At the PBE level, K$_4$P$_3$I$_3$ (No. 8) (with the lattice vectors of K$_4$P$_3$Br$_3$) shows an average nearest-neighbor distance ⟨d$_{NN}$⟩ of 2.914 Å and a mean bond length between the I site and its 4 nearest neighbours of 3.422 Å.